Compound & Space group & Case & Method & Remark & Surface energy [J/m2] \\
\hline
cesium copper sulfide CsCu$_{3}$S$_{2}$ & C2/m & (1 1 1)-oriented surface & r²SCAN & perhaps lowered by a distortion & 0.34 \\
Sc$_{2}$GeSe$_{4}$ & Fd$\bar{3}$m & (1 0 0)-oriented surface & r2SCAN+rVV10 & may be polar & 0.69 \\
La3BiO2 & I4/mmm & (105) surface & r²SCAN & - & 0.71 \\
silver bismuth oxide Ag$_{4}$Bi$_{2}$O$_{5}$ & Pnna & (1 0 2)-oriented surface & r²SCAN & - & 0.42 \\
bismuth tantalum oxide BiTa$_{3}$O$_{9}$ & Pnma & (1 0 1)-oriented surface & r²SCAN & - & 0.90 \\
Ca3In2O6 & Pmc21 & (012) surface & r²SCAN & may be polar & 1.56 \\
silver hafnium bromide Ag$_{2}$HfBr$_{6}$ & R$\bar{3}$ & (0001)-oriented surface & r2SCAN+D4 & - & 0.09 \\
titanium tungsten boride TiWB$_{2}$ & Amm2 & (1 1 1)-oriented surface & r²SCAN & - & 3.29 \\
Mg3Hg2Se5 & C2 & (42-3) surface & r2SCAN+rVV10 & - & 0.50 \\
L1₂-ordered Pt$_{3}$Ag & - & (2 2 1)-oriented surface & r2SCAN+rVV10 & - & 1.99 \\
Zr2ZnAs & P21/m & (11-2) surface & r²SCAN & - & 1.50 \\
copper indium aluminum sulfide Cu$_{2}$InAlS$_{4}$ & I$\bar{4}$ & (1 0 2)-oriented surface & r2SCAN+rVV10 & - & 0.79 \\
Ti$_{2}$Ga$_{2}$Al intermetallic & P4/m & (1 0 0)-oriented surface & r²SCAN & - & 1.74 \\
thorium copper silicide ThCu$_{2}$Si$_{2}$ & I4/mmm & (1 1 6)-oriented surface & r²SCAN & - & 1.53 \\
lithium strontium tantalum oxide LiSr$_{3}$TaO$_{6}$ & R$\bar{3}$c & (11$\bar{2}$0)-oriented surface & r²SCAN & - & 1.07 \\
HfTaAlC & P-6m2 & (0001) surface & LDA & - & 2.13 \\
CsNaS & P4/nmm & (001) surface & r²SCAN & - & 0.14 \\
Co4HoNi(11-21) surface & P-6m2 & - & r²SCAN & - & 2.05 \\
Fe$_{2}$Al intermetallic & C2/m & (1 3 1)-oriented surface & r²SCAN & - & 2.12 \\
Th$_{2}$PdZn$_{16}$ intermetallic & R3m & (10$\bar{1}$1)-oriented surface & r²SCAN & - & 1.37 \\
hafnium zinc oxide Hf$_{3}$ZnO & Cmcm & (1 5 0)-oriented surface & r2SCAN+rVV10 & - & 2.10 \\
LaNi4Sb3O12 & P1 & (-111) surface & r²SCAN & - & 0.99 \\
antiperovskite Nd$_{3}$AlC & - & (2 2 1)-oriented surface & r²SCAN & - & 1.01 \\
B2 YRh & - & (1 1 1)-oriented surface & LDA & - & 1.67 \\